We ran r²SCAN on an O atom (bonded to 3 In at 2.05 to 2.08 Å) in amorphous In-Ga-Zn-O (In:Ga:Zn = 5:1:6) (defect-free, quenched sample 5) (remark: such values missed their lab check; a learned potential made the glass) and found that its quadrupole coupling C_Q of ¹⁷O is 5.24 MHz and its field-gradient asymmetry η is 0.60.
When an O atom (neighbours Ga at 1.84 Å (which has 4 O), In at 2.13 Å (5 O), In at 2.18 Å (6 O); 2.51 Å from the defect) at an O vacancy (charge 0; the missing O was bonded to 1 In and 2 Ga; nearest metals Ga at 1.5 Å, Ga at 1.7 Å, In at 2.2 Å, Ga at 3.5 Å and Ga at 3.6 Å) in amorphous In-Ga oxide (In:Ga = 1:5) is calculated with r²SCAN (remark: such values missed their lab check; a learned potential made the glass; the sign means little, as η is near 1), the quadrupole coupling C_Q of ¹⁷O is 3.67 MHz and the field-gradient asymmetry η is 0.90.
We ran r²SCAN on an O atom (neighbours Ga at 1.84 Å (which has 4 O), Zn at 1.96 Å (4 O), Zn at 2.02 Å (4 O), Ga at 2.12 Å (4 O); 2.95 Å from the defect) at an O vacancy holding one H (charge +1; as H on metal; the missing O was bonded to 2 Ga and 1 Zn; nearest metals Zn at 1.9 Å, Ga at 2.0 Å, Ga at 2.4 Å, Zn at 3.2 Å and Ga at 3.3 Å) in amorphous Ga-Zn oxide (Ga:Zn = 1:2) (remark: such values missed their lab check; a learned potential made the glass) and found that its quadrupole coupling C_Q of ¹⁷O is -1.75 MHz and its field-gradient asymmetry η is 0.71.
When an O atom (bonded to 1 In and 2 Ga; to 1 In, 2 Ga and 1 Zn without the defect; 2.62 Å from the defect) at an O vacancy with one H 6.0 Å away (charge -1; as H on metal; the missing O was bonded to 1 In and 2 Ga; the metals nearest to the vacant site are In at 2.0 Å, Zn at 2.3 Å, Ga at 2.5 Å, Ga at 3.0 Å and In at 3.1 Å) in amorphous In-Ga-Zn-O (In:Ga:Zn = 2:3:1) is calculated with LAK on r2SCAN geometries (remark: such values missed their lab check; a learned potential made the glass; it may ionize in a larger cell; metals trap two of the electrons, and in HSE06 such forms are almost never as stable as charge +1), the quadrupole coupling C_Q of ¹⁷O is 3.82 MHz.
We ran HSE06 on r2SCAN geometries on an O atom (bonded to 1 In, 1 Ga and 2 Zn; 2.85 Å from the defect) at an O vacancy holding one H (charge +1; as H on metal; the missing O was bonded to 2 In and 1 Ga; nearest metals In at 1.9 Å, In at 2.1 Å, Ga at 2.8 Å, Zn at 3.3 Å and Ga at 3.4 Å) in amorphous In-Ga-Zn oxide (In:Ga:Zn = 1:3:2) (remark: such values missed their lab check; a learned potential made the glass) and found that its quadrupole coupling C_Q of ¹⁷O is -2.20 MHz.
We ran r²SCAN on an O atom (bonded to 3 Ga; 3.44 Å from the defect) at an O vacancy (charge 0; the missing O was bonded to 3 Ga; nearest metals Ga at 1.5 Å, Ga at 1.6 Å, Ga at 2.6 Å, Ga at 3.5 Å and Zn at 3.5 Å) in amorphous In-Ga-Zn-O (In:Ga:Zn = 1:4:1) (remark: such values missed their lab check; a learned potential made the glass) and found that its quadrupole coupling C_Q of ¹⁷O is 5.26 MHz and its field-gradient asymmetry η is 0.41.
When an O atom (bonded to 1 Ga and 2 Zn; 3.66 Å from the defect) at an O vacancy holding one H (charge +1; as H on metal; the missing O was bonded to 1 Ga and 3 Zn; nearest metals Zn at 1.7 Å, Zn at 2.0 Å, Ga at 2.1 Å, Zn at 2.9 Å and Ga at 3.4 Å) in amorphous Ga-Zn-O with Ga:Zn = 1:1 is calculated with r²SCAN (remark: such values missed their lab check; a learned potential made the glass), the quadrupole coupling C_Q of ¹⁷O is 5.31 MHz and the field-gradient asymmetry η is 0.19.
When an O atom (bonded to 2 In and 2 Zn; 3.97 Å from the defect) at an O vacancy holding one H (charge -1; as H on metal; the missing O was bonded to 2 Ga and 2 Zn; nearest metals Zn at 1.8 Å, Zn at 2.2 Å, Ga at 2.7 Å, Ga at 3.1 Å and Ga at 3.4 Å) in amorphous In-Ga-Zn-O (In:Ga:Zn = 1:3:6) is calculated with r²SCAN (remark: such values missed their lab check; a learned potential made the glass; it may ionize in a larger cell; metals trap two of the electrons, and in HSE06 such forms are almost never as stable as charge +1), the quadrupole coupling C_Q of ¹⁷O is 2.37 MHz and the field-gradient asymmetry η is 0.46.
When an O atom (bonded to 1 In and 3 Zn; 2.64 Å from the defect) at an O vacancy (charge +2; the missing O was bonded to 1 In, 1 Ga and 2 Zn; nearest metals Zn at 2.2 Å, Ga at 2.3 Å, Zn at 2.4 Å, In at 2.6 Å and Zn at 3.4 Å) in amorphous In-Ga-Zn-O (In:Ga:Zn = 2:1:3) is calculated with LAK on r2SCAN geometries (remark: such values missed their lab check; a learned potential made the glass), the quadrupole coupling C_Q of ¹⁷O is 2.84 MHz.
When an O atom (bonded to 3 In and 1 Ga at 1.86 to 2.39 Å) in amorphous In-Ga-O with In:Ga = 1:2 (defect-free, quenched sample 4) is calculated with r²SCAN (remark: such values missed their lab check; a learned potential made the glass), the quadrupole coupling C_Q of ¹⁷O is 2.99 MHz and the field-gradient asymmetry η is 0.74.
We ran HSE06 on r2SCAN geometries on an O atom (bonded to 4 Zn; 2.86 Å from the defect) at an O vacancy with one H 3.8 Å away (charge -1; as H on metal; the missing O was bonded to 1 In, 1 Ga and 2 Zn; the metals nearest to the vacant site are Zn at 1.6 Å, In at 1.6 Å, Zn at 2.1 Å, Zn at 2.4 Å and Ga at 2.9 Å) in amorphous In-Ga-Zn-O (In:Ga:Zn = 1:1:4) (remark: such values missed their lab check; a learned potential made the glass; it may ionize in a larger cell; metals trap two of the electrons, and in HSE06 such forms are almost never as stable as charge +1) and found that its quadrupole coupling C_Q of ¹⁷O is -2.57 MHz.
We ran LAK on r2SCAN geometries on an O atom (bonded to 3 Ga; 2.39 Å from the defect) at interstitial H (charge +1; as a hydroxyl; nearest metals Ga at 2.4 Å, Ga at 2.5 Å, Ga at 2.9 Å, Ga at 3.0 Å and Ga at 3.0 Å) in amorphous Ga-Zn-O with Ga:Zn = 5:1 (remark: such values missed their lab check; a learned potential made the glass) and found that its quadrupole coupling C_Q of ¹⁷O is -3.56 MHz.
We ran HSE06 on r2SCAN geometries on an O atom (bonded to 2 Ga; to 2 Ga and 1 Zn without the defect; 2.06 Å from the defect) at interstitial H (charge -1; as a hydroxyl; nearest metals Zn at 2.3 Å, Zn at 2.4 Å, In at 3.0 Å, Ga at 3.0 Å and In at 3.0 Å) in amorphous InGaZnO4 cooled from the melt at 270 K/ps (remark: such values missed their lab check; a learned potential made the glass; metals trap two of the electrons, and in HSE06 such forms are almost never as stable as charge +1) and found that its quadrupole coupling C_Q of ¹⁷O is -5.69 MHz.
When an O atom (bonded to 3 In and 1 Zn; 2.58 Å from the defect) at an O vacancy holding one H (charge +1; as H on metal; the missing O was bonded to 3 In and 1 Zn; nearest metals In at 1.8 Å, In at 2.0 Å, Zn at 2.2 Å, In at 2.4 Å and In at 3.4 Å) in amorphous In-Zn-O with In:Zn = 5:1 is calculated with HSE06 on r2SCAN geometries (remark: such values missed their lab check; a learned potential made the glass; includes a lasting rearrangement of the glass), the quadrupole coupling C_Q of ¹⁷O is 3.16 MHz.
When an O atom (bonded to 3 Ga; 3.71 Å from the defect) at interstitial H (charge -1; as H on metal; nearest metals Ga at 1.7 Å, Ga at 1.8 Å, Zn at 2.7 Å, Zn at 3.0 Å and Ga at 3.1 Å) in amorphous Ga-Zn-O with Ga:Zn = 2:1 is calculated with HSE06 on r2SCAN geometries (remark: such values missed their lab check; a learned potential made the glass; usually not the lowest form at this charge), the quadrupole coupling C_Q of ¹⁷O is 5.33 MHz.
When an O atom (bonded to 2 In and 1 Ga; 2.74 Å from the defect) at interstitial H (charge +1; as a hydroxyl; nearest metals Ga at 2.4 Å, Ga at 2.4 Å, In at 2.8 Å, In at 2.9 Å and Ga at 3.0 Å) in amorphous In-Ga-O with In:Ga = 1:1 is calculated with HSE06 on r2SCAN geometries (remark: such values missed their lab check; a learned potential made the glass; includes a lasting rearrangement of the glass), the quadrupole coupling C_Q of ¹⁷O is 6.61 MHz.
When an O atom (bonded to 3 In and 1 Zn; 2.89 Å from the defect) at an O vacancy (charge 0; the missing O was bonded to 2 In, 1 Ga and 1 Zn; nearest metals Zn at 1.5 Å, Ga at 1.7 Å, In at 2.2 Å, In at 2.7 Å and In at 3.2 Å) in amorphous In-Ga-Zn oxide (In:Ga:Zn = 3:2:1) is calculated with LAK on r2SCAN geometries (remark: such values missed their lab check; a learned potential made the glass), the quadrupole coupling C_Q of ¹⁷O is -1.66 MHz.
We ran HSE06 on r2SCAN geometries on an O atom (bonded to 1 In, 1 Ga and 1 Zn at 1.89 to 2.09 Å) in amorphous In-Ga-Zn-O (In:Ga:Zn = 3:1:1) (defect-free, quenched sample 6) (remark: such values missed their lab check; a learned potential made the glass) and found that its quadrupole coupling C_Q of ¹⁷O is 5.04 MHz.
When an O atom (bonded to 4 Zn at 1.93 to 2.03 Å) in amorphous Ga-Zn oxide (Ga:Zn = 1:5) (defect-free, quenched sample 7) is calculated with HSE06 on r2SCAN geometries (remark: such values missed their lab check; a learned potential made the glass), the quadrupole coupling C_Q of ¹⁷O is -1.89 MHz.
We ran HSE06 on r2SCAN geometries on an O atom (bonded to 4 Zn; 3.56 Å from the defect) at interstitial H (charge -1; as a hydroxyl; nearest metals Zn at 2.3 Å, Zn at 2.5 Å, Zn at 2.5 Å, Zn at 2.5 Å and In at 2.8 Å) in amorphous In-Zn oxide (In:Zn = 1:5) (remark: such values missed their lab check; a learned potential made the glass; it may ionize in a larger cell; metals trap two of the electrons, and in HSE06 such forms are almost never as stable as charge +1; includes a lasting rearrangement of the glass) and found that its quadrupole coupling C_Q of ¹⁷O is 2.71 MHz.
When an O atom (neighbours In at 2.05 Å (which has 6 O), In at 2.12 Å (6 O), In at 2.17 Å (6 O), In at 2.65 Å (5 O); 2.75 Å from the defect) at an O vacancy (charge 0; the missing O was bonded to 2 In and 1 Ga; nearest metals In at 1.6 Å, Ga at 1.7 Å, In at 2.6 Å, In at 3.3 Å and In at 3.6 Å) in amorphous In-Ga-O with In:Ga = 2:1 is calculated with r²SCAN (remark: such values missed their lab check; a learned potential made the glass), the quadrupole coupling C_Q of ¹⁷O is -3.94 MHz and the field-gradient asymmetry η is 0.61.
We ran r²SCAN on an O atom (bonded to 3 In; 3.99 Å from the defect) at an O vacancy holding one H (charge +1; as H on metal; the missing O was bonded to 4 In; nearest metals In at 2.0 Å, In at 2.1 Å, In at 2.2 Å, In at 2.9 Å and In at 3.5 Å) in glassy In2O3 (remark: such values missed their lab check; a learned potential made the glass) and found that its quadrupole coupling C_Q of ¹⁷O is 4.76 MHz and its field-gradient asymmetry η is 0.78.
We ran LAK on r2SCAN geometries on an O atom (bonded to 3 In; to 3 In and 1 Zn without the defect; 1.87 Å from the defect) at an O vacancy (charge +2; the missing O was bonded to 3 In; nearest metals In at 2.1 Å, In at 2.5 Å, In at 2.8 Å, Zn at 3.0 Å and Zn at 3.3 Å) in amorphous In-Zn oxide (In:Zn = 2:1) (remark: such values missed their lab check; a learned potential made the glass; includes a lasting rearrangement of the glass; the sign means little, as η is near 1) and found that its quadrupole coupling C_Q of ¹⁷O is -3.11 MHz.
When an O atom (neighbours Ga at 1.80 Å (which has 4 O), Ga at 1.87 Å (4 O), In at 2.13 Å (6 O); 2.96 Å from the defect) at an O vacancy holding one H (charge +1; as H on metal; the missing O was bonded to 1 Ga and 3 Zn; nearest metals Zn at 1.8 Å, Zn at 1.8 Å, Zn at 2.2 Å, Ga at 2.7 Å and Zn at 3.3 Å) in amorphous In-Ga-Zn-O (In:Ga:Zn = 1:1:2) is calculated with r²SCAN (remark: such values missed their lab check; a learned potential made the glass), the quadrupole coupling C_Q of ¹⁷O is 5.54 MHz and the field-gradient asymmetry η is 0.46.